[TASK] HgZn2SSe2 (I-4m2), (100) surface, 8.0 Å film: ionisation energy = 5.60 eV
[hybrid DFT (HSE06)] CdO (cadmium monoxide) (Pm3̄n), (111) surface plane, t_film = 5.4 Å: ionisation energy = 6.47 eV
[DFT (PBEsol)] ordered Sn₀.₈Ge₀.₂Te (I4), (100) surface plane, t_film = 14.7 Å: ionisation energy = 4.32 eV
[hybrid DFT (HSE06)] ordered Hg₀.₄Zn₀.₆Se₀.₈Te₀.₂ (R3m), (010) surface plane, t_film = 8.4 Å: ionisation energy = 5.95 eV